Calculated properties

Within DFT (r2SCAN), W3Mo5 [Im-3m] is found to have an absorption of a small sphere in water (400 to 700 nm) of 9.3 μm²/μm³ and an absorption of a small sphere in water (700 to 1350 nm) of 4.8 μm²/μm³.
niobium cobalt boride (NbCoB3) [Cmcm] was studied in DFT (r2SCAN), where its absorption of a small sphere in water (400 to 700 nm) equals 13 μm²/μm³ and its absorption of a small sphere in water (700 to 1350 nm) equals 3.9 μm²/μm³.
Ti3Nb2Ir intermetallic [Cmmm] was studied in DFT (r2SCAN), where its absorption of a small sphere in water (400 to 700 nm) equals 11 μm²/μm³ and its absorption of a small sphere in water (700 to 1350 nm) equals 4.4 μm²/μm³.
PdAuSb [I4mm] was studied in DFT (r2SCAN), where its absorption of a small sphere in water (400 to 700 nm) equals 15 μm²/μm³ and its absorption of a small sphere in water (700 to 1350 nm) equals 5.0 μm²/μm³.
manganese cobalt carbide (Mn2Co6C) [Fm-3m] was studied in DFT (r2SCAN), where its absorption of a small sphere in water (400 to 700 nm) equals 11 μm²/μm³ and its absorption of a small sphere in water (700 to 1350 nm) equals 5.8 μm²/μm³.
Within DFT (r2SCAN), SrAg6In2 [P4/mmm] is found to have an absorption of a small sphere in water (400 to 700 nm) of 28 μm²/μm³ and an absorption of a small sphere in water (700 to 1350 nm) of 3.8 μm²/μm³.
Y2Ga3Ge2 [C2/m] was studied in DFT (r2SCAN), where its absorption of a small sphere in water (400 to 700 nm) equals 11 μm²/μm³ and its absorption of a small sphere in water (700 to 1350 nm) equals 3.7 μm²/μm³.
SrCaZn intermetallic [P4/nmm] was studied in DFT (r2SCAN), where its absorption of a small sphere in water (400 to 700 nm) equals 54 μm²/μm³ and its absorption of a small sphere in water (700 to 1350 nm) equals 6.5 μm²/μm³.
platinum tin antimonide (Pt6SnSb) [P4/mmm] was studied in DFT (r2SCAN), where its absorption of a small sphere in water (400 to 700 nm) equals 8.4 μm²/μm³ and its absorption of a small sphere in water (700 to 1350 nm) equals 2.7 μm²/μm³.
Ir3Zn2 intermetallic [R-3m] was studied in DFT (r2SCAN), where its absorption of a small sphere in water (400 to 700 nm) equals 12 μm²/μm³ and its absorption of a small sphere in water (700 to 1350 nm) equals 2.9 μm²/μm³.
cesium rubidium telluride (CsRb2Te2) [Cmcm] was studied in r2SCAN+rVV10, where its absorption of a small sphere in water (400 to 700 nm) equals 2.5 μm²/μm³ and its absorption of a small sphere in water (700 to 1350 nm) equals 8.9 μm²/μm³.
Within DFT (r2SCAN), KAu4Sn2 [I-4c2] is found to have an absorption of a small sphere in water (400 to 700 nm) of 16 μm²/μm³ and an absorption of a small sphere in water (700 to 1350 nm) of 8.2 μm²/μm³.
rock-salt ThC [Fm-3m] was studied in DFT (r2SCAN), where its absorption of a small sphere in water (400 to 700 nm) equals 24 μm²/μm³ and its absorption of a small sphere in water (700 to 1350 nm) equals 8.0 μm²/μm³.
Within DFT (r2SCAN), BaPdPtAu3 intermetallic [P-6m2] is found to have an absorption of a small sphere in water (400 to 700 nm) of 19 μm²/μm³ and an absorption of a small sphere in water (700 to 1350 nm) of 5.9 μm²/μm³.
Within DFT (r2SCAN), Ag3Ga8 intermetallic [Pm-3m] is found to have an absorption of a small sphere in water (400 to 700 nm) of 8.3 μm²/μm³ and an absorption of a small sphere in water (700 to 1350 nm) of 1.7 μm²/μm³.
Within DFT (r2SCAN), VFePt6 [P4/mmm] is found to have an absorption of a small sphere in water (400 to 700 nm) of 8.7 μm²/μm³ and an absorption of a small sphere in water (700 to 1350 nm) of 2.5 μm²/μm³.